DFT results

Within HSE06@PBE, the (010) surface of GaAlS3 [C2/m] (3.6 Å film) is found to have a computed band gap of 2.6 eV.
magnesium lead oxide (MgPb3O4) [I4mm] was studied in DFT (LDA), where its computed band gap equals 2.1 eV.
Neutral Vac_W in Ta-W compound TaW [Cmmm] (32-atom cell) was studied in DFT-PBE, where its density of states within about 0.4 eV of the Fermi level equals 0.806 states/eV per atom.
CSi3 [R3m] was studied in DFT-PBE, where its density of states within about 0.2 eV of the Fermi level equals 0.220 states/eV per atom and its mean Fermi velocity equals 7.947 10⁵ m/s.